Calculated properties

formula & space group & system & theory & ΔV/V$_{0}$ [%] \\
\hline
rhombohedral Na$_{2}$Mn$_{3}$VO$_{8}$ & R$\bar{3}$m, #166 & at p = 8 GPa & PBEsol & -5.005 \\
ScGa2Al2N5 & R3m & at 5 GPa & PBEsol & -2.593 \\
tetragonal GeWO$_{5}$ & I4mm, #107 & at p = 6 GPa & PBEsol & -4.098 \\
fct FePt & - & at p = 5 GPa & PBE & -2.300 \\
trigonal Ga$_{2}$NP & P$\bar{3}$m1, #164 & at p = 4.5 GPa & rVV10 & -9.396 \\
tetragonal TiNbO$_{4}$ & P$\bar{4}$m2, #115 & at p = 3 GPa & PBEsol & -1.707 \\
hexagonal LaKO$_{2}$ & P6$_{3}$/mmc, #194 & at p = 1 GPa & PBEsol & -1.394 \\
ZnAl2P2I2 & R3m & at 2 GPa & rVV10 & -5.968 \\
tetragonal Ba$_{2}$TiSnO$_{6}$ & P4/mmm, #123 & at p = 5 GPa & PBEsol & -2.809 \\
IrAgGa6 & P-6m2 & at 6 GPa & PBEsol & -5.577 \\
2H-WSe$_{2}$ & P6$_{3}$/mmc, #194 & at p = 2 GPa & rev-vdW-DF2 & -3.966 \\
tetragonal Ge$_{5}$STe$_{4}$ & I4/mmm, #139 & at p = 4 GPa & PBE & -6.822 \\
trigonal Al$_{6}$NP$_{3}$Sb$_{2}$ & P3m1, #156 & at p = 1.5 GPa & r2SCAN & -1.856 \\
tetragonal RbGeBr$_{2}$I & P4/mmm, #123 & at p = 2 GPa & PBE & -7.741 \\
tetragonal TiMoRu$_{3}$Co$_{3}$ & P4mm, #99 & at p = 6 GPa & r2SCAN & -2.086 \\
WMoS4 & P-6m2 & at 6 GPa & PBE+D3(BJ) & -7.701 \\